DFT results

alpha-GeTe (space group R3m) was studied in r²SCAN+rVV10, where its formation energy from the elements equals -0.04 eV atom⁻¹. As measured, it has a formation enthalpy of -7.8 kcal/mol, or -0.169 eV/atom (298 K). Al2Ga2Pr (space group I4/mmm) was studied in r2SCAN meta-GGA, where its bulk elastic modulus equals 81 GPa. Within r²SCAN+D4, the (0001) surface of AlGeTe (space group R-3m) is found to have an E_surf of 0.10 J/m². YHf3Ir2 (space group Pmc21) was studied in r2SCAN meta-GGA, where its ⟨γ⟩_Wulff equals 1.77 J/m², its percentage of total facet area from the dominant form in the equilibrium morphology equals 19 %, its flatness of the crystal's equilibrium form equals 1.14, its Wulff shape elongation equals 1.04, its Wadell sphericity of the Wulff polyhedron equals 0.96 and its energy of formation of a 5 nm nanocrystal equals -0.519 eV atom⁻¹. Within r2SCAN meta-GGA, double perovskite Ba2CaO6Te is found to have a mass per unit volume of 6.01 g/cm3, a signed distance to the hull of all other phases (positive above) of -93 meV per atom and a cohesive energy of the solid of 5.18 eV atom⁻¹. As measured, it has a density of 6.04 g/cm³ (perovskite-type, X-ray density). Within r²SCAN, against HSE06's band edges, a Ti-on-vanadium substitution in ε-O5PV (space group Cc) is found to have a donor ionization energy of 2.30 eV. Within r²SCAN+U, Li4Mn2O10Si3 (space group C2/c) is found to have a bulk elastic modulus of 86 GPa. Within DFT (PBEsol), CsCl-type YZn is found to have a mass per unit volume of 5.87 g/cm3, a signed distance to the hull of all other phases (positive above) of -22 meV per atom and a total DOS at the Fermi energy of 1.37 per eV per atom.